First-principles data

Calculations on Sr3(BO3)P (P63/mmc, no. 194) with QSGW yield a least direct gap by QSGW of 4.32 eV. Calculations on AuCu3-type YSn3 (Pm-3m) with r2SCAN yield a volume of 25.9 Å³/atom. Calculations on Y3CoO6 (R-3, no. 148) with r2SCAN+rVV10 yield a density-of-states mass of the electrons of 13.81 mₑ, a density-of-states mass of the holes of 11.11 mₑ, an electrons' least distance to the next band, among the states near their edge of 0.00 eV, an electron mass in the lightest direction of 6.13 mₑ, an electron mass in the heaviest direction of 8.62 mₑ and a distance from the electrons' edge to the other spin's of 0.00 eV. With a search for surface states (r2SCAN), we obtain for SrMg2As2 (P-3m1, no. 164) (face: (1 1 0)) a calculated part of the gap that surface states fill of 0.02 eV, a calculated reach of filled surface states into the gap of 0.00 eV and a calculated reach of empty surface states into the gap of 0.02 eV. With r2SCAN+rVV10, we obtain for TlBC4N4 (thallium tetracyanoborate) (I41/a, no. 88) a formation energy of 0.21 eV/atom. Calculations on MgZn3O4 (Cm) with r2SCAN+rVV10 yield a magnetic moment of 0.00 μB/atom. Calculations on Ni47PtCu16 (I4/mmm) with r2SCAN yield a calculated band gap of 0.00 eV. Calculations on Bi3Ni4ScO12 (P1) with r2SCAN+U+rVV10 yield a shear modulus of 70 GPa and a Young's modulus of 181 GPa.